HgZnSe2 [Cm] / r²SCAN and r²SCAN+rVV10 / highest polar longitudinal frequency 233 cm-1
β-Sr2SiO4 [P21/c] / DFT-r2SCAN / band gap's slope at 300 K (by vibrations at a fixed lattice) -1.32 meV/K / band gap's zero point shift (by vibrations at a fixed lattice) -596 meV / band gap's shift at 300 K (by vibrations at a fixed lattice) -829 meV
ordered W0.25Mo0.75Te0.5S1.5 [P-6m2] / r²SCAN+rVV10 / mean phonon frequency (W) 166 cm-1 / mean phonon frequency (Mo) 225 cm-1 / mean phonon frequency (Te) 148 cm-1 / mean phonon frequency (S) 315 cm-1
InAsS4 [I-4], at 600 K / r²SCAN+rVV10 / lattice thermal conductivity (a) 1.1 W/(m K) / lattice thermal conductivity (b) 1.1 W/(m K) / lattice thermal conductivity (c) 1.5 W/(m K)
Mg5CdS6 [C2/m] / DFT-HSE06 / electronic permittivity 5.30 / refractive index 2.30 / birefringence 0.003 / reflectance below the gap 0.155 / electronic polarisability 30.6 Å³ per formula unit
Ca2Bi2O2Se3 [C2/m] / DFT-r2SCAN / electron Frohlich coupling 1.43 / electron polaron binding 38 meV / electron polaron mass 0.51 m_e / hole Frohlich coupling 1.36 / hole polaron binding 36 meV / hole polaron mass 0.47 m_e
Ag2CdSiO4 [I-4] / r²SCAN+SOC (remark: The undoped crystal's own electrons and holes change the coefficient by 10 μV/K or more up to 10¹⁸ per cm³ at 300 K, up to 10¹⁹ at 600 K and up to 10²⁰ at 900 K, and the second set's often at heavier doping and lower temperature too. Those values, of which some even have their sign reversed, hang on the gap, and on giving electrons and holes the same relaxation time. r2SCAN usually makes a gap too narrow. HSE06 gives these bands a gap of 1.24 eV) / undoped carriers of each sign (300 K) 1.4e+17 per cm³ / undoped carriers of each sign (600 K) 4.1e+18 per cm³ / undoped carriers of each sign (900 K) 1.7e+19 per cm³
Bi2TeO6 [Cmce], Te 3d5/2 core level / DFT-HSE06 / binding energy from the valence band top 571.34 eV
Ba4YCuW2O12 [P4/mmm] / HSE06+SOC / undoped Seebeck coefficient (900 K) -358 μV/K
Mg6SnO8 [Fm-3m], 300 K / DFT-r2SCAN / median free path (heat carriers) 55 nm / median speed (heat carriers) 4.6 km/s / median lifetime (heat carriers) 9.3 ps
Mg3HfTi2N6 [C2/m], CB electrons / r²SCAN+SOC (remark: The undoped crystal's own electrons and holes change the coefficient by 10 μV/K or more up to 10¹⁸ per cm³ at 900 K, and the second set's often at heavier doping and lower temperature too. Those values hang on the gap, and on giving electrons and holes the same relaxation time. r2SCAN usually makes a gap too narrow. HSE06 gives these bands a gap of 1.49 eV) / Seebeck coefficient at 600 K (doping 1e+18 per cm³) -612 μV/K / Seebeck coefficient at 600 K (doping 1e+19 per cm³) -415 μV/K / Seebeck coefficient at 600 K (doping 1e+20 per cm³) -225 μV/K / Seebeck coefficient at 600 K (doping 1e+21 per cm³) -77 μV/K
Fe4CoGe2 [R-3m] / DFT-PBEsol / electron phonon coupling lambda (carriers by spin, minority) 0.25 / transport electron phonon coupling (carriers by spin, minority) 0.24
Co2SiO4 [Fd-3m], 300 K / r²SCAN+U / cubic forces at classical thermal displacements percent of harmonic 15 / four phonon percent of heat carrying phonons scattering 5 / tunnelling percent of conductivity 3
Cu2ZnIn2S5 [Cm] / DFT-r2SCAN (remark: signs depend on the cell's orientation) / piezoelectric stress coefficient (e31) 0.15 C/m² / piezoelectric stress coefficient (e32) -0.14 C/m² / piezoelectric stress coefficient (e33) 0.04 C/m² / piezoelectric stress coefficient (e35) 0.08 C/m²
Ba5SrO6 [C2/m], CB electrons / r²SCAN+SOC / Seebeck coefficient at 300 K (doping 1e+18 per cm³) -516 μV/K / Seebeck coefficient at 300 K (doping 1e+19 per cm³) -320 μV/K / Seebeck coefficient at 300 K (doping 1e+20 per cm³) -141 μV/K / Seebeck coefficient at 300 K (doping 1e+21 per cm³) -34 μV/K
GaCrWO6 [P42nm], 300 K / r²SCAN+U / median free path (heat carriers) 71 nm / median speed (heat carriers) 3.7 km/s / median lifetime (heat carriers) 19 ps
CrB2 [P63/mmc] / DFT-r2SCAN / mean on site force constant (Cr) 326 N/m / mean on site force constant (B) 309 N/m
Al9CrO12(BO3)2 [P1] / DFT-HSE06 / electronic permittivity 2.65 / refractive index 1.63 / birefringence 0.038 / reflectance below the gap 0.057 / electronic polarisability 28.1 Å³ per formula unit
Gd2Ge2O7 [P1] / DFT-r2SCAN / net magnetic moment 0.00 μB/atom
Sr4P2Te [Fd-3m] / r²SCAN+rVV10 / mean phonon frequency (Sr) 110 cm-1 / mean phonon frequency (P) 211 cm-1 / mean phonon frequency (Te) 79 cm-1
HfB12 [Fm-3m], 300 K / DFT-r2SCAN (remark: metallic, and in good metals electrons carry most of the heat; the lattice part leaves out scattering by electrons, so may be too high) / electronic thermal conductivity by Wiedemann Franz at 300 K 25 W/(m K) / lattice thermal conductivity 8.6 W/(m K) / isotopically pure lattice thermal conductivity 9.3 W/(m K) / lattice thermal conductivity in 100 nm grains 7.3 W/(m K) / lattice thermal diffusivity 3.1 mm²/s / isochoric heat capacity 2.74 MJ/(m³ K) / heat capacity weighted anharmonic linewidth percent of frequency 3.6
GeNb3S6 [P63/mcm], mobile holes (h⁺) / HSE06+SOC / highest power factor over relaxation time (300 K) 1.5 ×10¹⁰ W/(m K² s) / highest power factor over relaxation time (600 K) 5.8 ×10¹⁰ W/(m K² s) / highest power factor over relaxation time (900 K) 12 ×10¹⁰ W/(m K² s)
BaV3O8 [P-1] / r²SCAN+U / isochoric specific heat at 298 K 0.530 J/(g K)
double perovskite Ca2ScTaO6, 600 K / DFT-r2SCAN / frequency below which heat is carried (50%) 72 cm-1 / frequency below which heat is carried (90%) 269 cm-1
ordered Mg2.5Zn0.5N2 [Pmmn] / DFT-r2SCAN / mean on site force constant (Mg) 175 N/m / mean on site force constant (Zn) 151 N/m / mean on site force constant (N) 197 N/m
BaSc2F8 [C2/m] / DFT-r2SCAN / mean on site force constant (Ba) 118 N/m / mean on site force constant (Sc) 242 N/m / mean on site force constant (F) 113 N/m
NaGeNbO5 [P21/c] / DFT-r2SCAN / rms displacement at 298 K (Na, a) 0.135 Å / rms displacement at 298 K (Na, b) 0.101 Å / rms displacement at 298 K (Na, c) 0.185 Å / rms displacement at 298 K (Ge, a) 0.072 Å / rms displacement at 298 K (Ge, b) 0.066 Å / rms displacement at 298 K (Ge, c) 0.077 Å
Ca3Rh8B6 [Fmmm], holes / r²SCAN+SOC (remark: The undoped crystal's own electrons and holes change the coefficient by 10 μV/K or more up to 10²¹ per cm³ at 300 K, up to 10²¹ at 600 K and up to 10²¹ at 900 K, and the second set's often at heavier doping and lower temperature too. Those values, of which some even have their sign reversed, hang on the overlap, and on giving electrons and holes the same relaxation time. r2SCAN can close a real gap) / highest power factor over relaxation time (300 K) 1.3e-05 ×10¹⁰ W/(m K² s)
PbTe2 [Pa-3], 300 K / r²SCAN+rVV10 / frequency below which heat is carried in 100 nm grains (50%) 40 cm-1 / frequency below which heat is carried in 100 nm grains (90%) 81 cm-1
HgZn3S4 [Pmn21], at 300 K / DFT-r2SCAN / lattice thermal conductivity (a) 4.6 W/(m K) / lattice thermal conductivity (b) 3.7 W/(m K) / lattice thermal conductivity (c) 4.4 W/(m K)
LaOSe [Cmce] / DFT-r2SCAN / static dielectric constant 17.3
YCu3(OH)6Cl3 [P-3m1] / DFT-r2SCAN / isochoric specific heat at 298 K 0.629 J/(g K)